Formula  Space group  Case  Theory  Electron affinity (EA) [eV]
monoclinic InAl$_{3}$P$_{3}$As(0 1 0)  No. 8  4.0 Å film  DFT (r2SCAN)  3.60
Sb$_{2}$SeTe$_{2}$  -  sheet  DFT (r2SCAN)  4.55
monoclinic In$_{2}$PSb(1 0 0)  No. 5  17.5 Å film  vdW-DF3-opt2  4.43
monoclinic Ta$_{2}$SnO$_{6}$(0 1 0)  No. 12  7.7 Å film  mBEEF  3.14